PET-OMAD-S (machine-learned potential) run on Ta2V3MoC6 (P3m1) finished: shear modulus (VRH average) = 167.9 GPa, Hill Young's modulus EH = 424.7 GPa, elastic stiffness coefficient c11 = 517.6 GPa, elastic stiffness coefficient c12 = 177.8 GPa, elastic stiffness coefficient c13 = 212.2 GPa, elastic stiffness coefficient c33 = 471.3 GPa
PET-OMat-S (machine-learned potential) run on NiGeSTe (R3m) finished: shear modulus (VRH average) = 28.99 GPa, Hill Young's modulus EH = 76.14 GPa, elastic stiffness coefficient c11 = 109.8 GPa, elastic stiffness coefficient c12 = 44.24 GPa, elastic stiffness coefficient c13 = 54.80 GPa, elastic stiffness coefficient c33 = 86.10 GPa
PET-OMat-S (machine-learned potential) run on MnFe₂Co₃ (P4/mmm) finished: shear modulus (VRH average) = 75.11 GPa, Hill Young's modulus EH = 190.5 GPa, elastic stiffness coefficient c11 = 277.4 GPa, elastic stiffness coefficient c12 = 27.58 GPa, elastic stiffness coefficient c13 = 108.6 GPa, elastic stiffness coefficient c33 = 187.8 GPa
PET-OMat-S (machine-learned potential) run on MoSeO₄ (Cmmm) (remark: not the ground state) finished: shear modulus (VRH average) = 62.88 GPa, Hill Young's modulus EH = 168.6 GPa, isotropic Poisson ratio (VRH) = 0.340, isotropic aggregate VP = 6.862 km/s, aggregate shear-wave velocity VS = 3.376 km/s, Debye temperature from elastic constants = 493.1 K
PET-MAD-S 1.6 (machine-learned potential) run on Ga₂Al₂B₃As₇ (I-4m2) finished: shear modulus (VRH average) = 62.38 GPa, Hill Young's modulus EH = 151.0 GPa, elastic stiffness coefficient c11 = 173.4 GPa, elastic stiffness coefficient c12 = 26.96 GPa, elastic stiffness coefficient c13 = 53.99 GPa, elastic stiffness coefficient c33 = 167.4 GPa
r²SCAN run on ordered Cd₀.₅Zn₀.₅Se (P-4m2) finished: shear modulus (VRH average) = 21.16 GPa, Hill Young's modulus EH = 56.64 GPa, relative energy E_rel (reference: R3m structure) = -12.92 meV atom⁻¹, isotropic Poisson ratio (VRH) = 0.338, isotropic aggregate VP = 3.979 km/s
SevenNet-0 (machine-learned potential) run on Sr₂TeO₅ (C2/c) finished: shear modulus (VRH average) = 46.56 GPa, Hill Young's modulus EH = 118.9 GPa, isotropic Poisson ratio (VRH) = 0.277, isotropic aggregate VP = 5.298 km/s, aggregate shear-wave velocity VS = 2.944 km/s, Debye temperature from elastic constants = 397.7 K
SevenNet-0 (machine-learned potential) run on ordered Mg₀.₂₅Zn₀.₇₅Se (P3m1) finished: shear modulus (VRH average) = 20.76 GPa, Hill Young's modulus EH = 55.16 GPa, elastic stiffness coefficient c11 = 82.24 GPa, elastic stiffness coefficient c12 = 42.89 GPa, elastic stiffness coefficient c13 = 33.53 GPa, elastic stiffness coefficient c33 = 97.94 GPa